Simulation summary

[DFT-r2SCAN] TaMo2C2 (No. 127): ΔEf = 0.16 eV/atom
[rMS-RPBEl] Ba3Fe2SnO9 (No. 164): magnetic moment per atom = 0.53 μ_B/atom
[DFT-r2SCAN] Ag2GeSiS4 (Pmn21), (010) surface, 12.8 Å film: mean NN distance = 2.255 angstrom, geometric slab thickness excluding atomic radii = 10.69 angstrom, minimum nearest-neighbour distance = 2.096 angstrom
[DFT-HSE06] YTi2Co2 (No. 139): calculated band gap = 0.00 eV
[DFT-PBEsol] Ba3Sc2WO9 (No. 164), point defect V(Sc)×, 30-atom simulation cell: total spin moment per cell = 2.988 Bohr magnetons, largest atomic spin magnetic moment = 0.647 Bohr magnetons
[r2SCAN+rVV10] Mg2B (C2/m), (010) surface, 9.4 Å film (remark: doubtful): DOS within ~0.2 eV of EF = 0.334 states/eV per atom
[DFT-HSE06] Mg2Si (No. 225), point defect Mo(Mg), 1/16 substitution (remark: doubtful: the moment doesn't fit the electron count, so bands are partly filled on this k-mesh): calculated occupied-unoccupied gap = 0.000 eV, total spin moment per cell = 2.75 Bohr magnetons, largest atomic spin magnetic moment = 1.572 Bohr magnetons
[HISS] Hf3Zr3TaN8 (No. 166), point defect V(Hf)×, 30-atom simulation cell: DOS within ~0.4 eV of EF = 0.166 states/eV per atom
[HISS] Ti4Ru5Ga (No. 123), point defect Pb(Ga), 1/4 substitution: DOS within ~0.4 eV of EF = 0.142 states/eV per atom
[DFT-PBEsol] (101) CaIr2Zn4 surface (No. 139), d_slab = 4.1 Å: DOS within ~0.2 eV of EF = 0.509 states/eV per atom
[PBEsol+D3(BJ)] InGaS3 (Cmc21), sheet, 2 layers (remark: doubtful): mh* (harmonic average over directions) = 1.589 m0
[DFT-r2SCAN] Sr3Pd3Si (P-1): cell parameter a = 4.368 angstrom, unit-cell parameter b = 6.155 angstrom, cell length c = 14.54 angstrom
[vdW-DF3-opt2] Sc4IrPt2Zn (No. 166), point defect V(Zn)×, 32-atom simulation cell: DOS within ~0.4 eV of EF = 0.601 states/eV per atom
[DFT-HSE06] LiO (No. 12), point defect Mg(Li), 4.17% Mg doping: cell parameter a = 5.662 angstrom, unit-cell parameter b = 3.480 angstrom, cell length c = 3.925 angstrom, average distance from the dopant site to its 5 nearest neighbors = 2.014 angstrom, relative change in volume per atom = 2.138 %
[DFT-r2SCAN] ScTiPd2 (No. 123), point defect Sc(Pd)×, 32-atom simulation cell: DOS within ~0.4 eV of EF = 1.087 states/eV per atom
[BEEF-vdW] Cu2ZrS3 (No. 11), two-dimensional crystal, 1L nanosheet (remark: doubtful: it includes the strain energy of another functional's geometry): ΔEf = -0.81 eV/atom